compound  space group  theory  average volume per atom [Å³/atom]
Pb2Tm2Te3S2  R-3m, no. 166  r2SCAN  29.5
LiBeCl3  C2, no. 5  r2SCAN  21.2